Calculated properties

Formula & Space group & Case & Functional & Remark & Net spin moment of the cell [μB] & Largest spin moment on one atom [μB] \\
\hline
tetragonal Ge$_2$SiN$_4$ & I$\bar{4}$2d & Sb$_\text{Ge}$, on 1 of 8 sublattice sites & PBE+D3 & doubtful: the moment doesn't fit the electron count, so bands are partly filled on this k-mesh & 0.626 & 0.134 \\